Calculated properties

mBJ predicts that Sc$_2$Ge$_2$O$_7$ in #15 (remark: doubtful) has a directionally averaged hole effective mass (harmonic mean) of 3.903 m0.
DFT-PBEsol predicts that Zn$_2$MgWO$_6$ in #14 has a directionally averaged hole effective mass (harmonic mean) of 1.532 m0 and a median of the optical transition energies of 5.346 eV.
DFT-PBEsol predicts that Cs$_2$InH$_5$ in #123 (+2% uniaxial strain along [110]) has a directionally averaged hole effective mass (harmonic mean) of 0.670 m0, an energy difference ΔE with respect to the unstrained lattice of 0.283 meV per atom and a uniaxial stress (tension positive) of 0.318 GPa.
rVV10 gives CTe2 in Pbcn (+0.8% biaxial strain in the (001) plane) (remark: doubtful) a directionally averaged hole effective mass (harmonic mean) of 0.324 m0.